Computed values

amorphous InGaZnO4, Zn atom (bonded to 5 O; 2.64 Å from the defect) at interstitial H (charge +1; as a hydroxyl; nearest metals Ga at 2.3 Å, Zn at 2.4 Å, Zn at 2.6 Å, In at 2.8 Å and In at 2.8 Å)
functional: HSE06 on r2SCAN geometries
remark: such values missed their lab check; a learned potential made the glass; includes a lasting rearrangement of the glass
quadrupole coupling C_Q of ⁶⁷Zn: 16.1 MHz